Task: estimate the DFT-PBEsol result for AlAu3O6 (P-1) (remark: doubtful: it relaxed to a cell whose proportions differ from the given one's by over 8%).
Answer: formation energy from the elements -0.9 eV/atom

Q: What does DFT-r2SCAN give for CaZn₃In (I4mm, #107)?
A: The formation energy from the elements is -0.3 eV/atom.

Q: What does DFT-PBEsol give for CuSnF₆ (P-31c, #163)?
A: The formation energy from the elements is -2.1 eV/atom.

Q: What does PET-OMat-S (machine-learned potential) give for VNi (Pm-3m)?
A: The formation energy from the elements is 0.0 eV/atom.

Task: estimate the rMS-RPBEl result for Ti₂NbVO₈ (P2/m, #10) (remark: doubtful: it includes the strain energy of another functional's geometry).
Answer: formation energy from the elements -2.6 eV/atom

Q: What does optB86b-vdW give for CoPt₄Ni₂Cu (P4mm, #99) (remark: doubtful: it includes the strain energy of another functional's geometry)?
A: The formation energy from the elements is -0.1 eV/atom.

Q: What does DFT (LDA) give for AgHg₂GaS₂Se₂ (Cm, #8) (remark: doubtful: it includes the strain energy of another functional's geometry)?
A: The formation energy from the elements is -0.3 eV/atom.

Q: What does RPA@r²SCAN give for NaHSe (P2₁/m, #11) (remark: doubtful: it includes the strain energy of another functional's geometry)?
A: The formation energy from the elements is -0.7 eV/atom.
Experimentally, NaHSe (II, R-3m) has a formation enthalpy of -27.8 kcal/mol, or -0.402 eV/atom.

Q: What does DFT-PBEsol give for MoFeIrGe (R3m, #160)?
A: The formation energy from the elements is -0.1 eV/atom.

Q: What does DFT (LDA) give for C₆H₄F₄Br₂N₂ (P-1, #2) (remark: doubtful: it includes the strain energy of another functional's geometry)?
A: The formation energy from the elements is -0.6 eV/atom.

Task: estimate the MACE-MPA-0 (machine-learned potential) result for NbPt₂ (Immm, #71).
Answer: formation energy from the elements -0.7 eV/atom

Q: What does r²SCAN-L give for 3C-SiC (F-43m)?
A: The formation energy from the elements is -0.3 eV/atom.
Measurements on it find a formation enthalpy of -65.3 kJ/mol (cubic, beta, 298.15 K).

Q: What does r²SCAN+D3(BJ) give for C₄H₆N₂Te₃ (P2₁/c, #14)?
A: The formation energy from the elements is 0.2 eV/atom.

Task: estimate the rVV10 result for C₂₂H₂₄Te₄ (P-1, #2).
Answer: formation energy from the elements 0.0 eV/atom

Q: What does DFT-PBEsol give for Al₇P₂As₃N₂ (R3m, #160)?
A: The formation energy from the elements is -0.5 eV/atom.

Q: What does DFT-PBEsol give for Cs₂TeCl₄Br₂ (I4/mmm, #139)?
A: The formation energy from the elements is -1.3 eV/atom.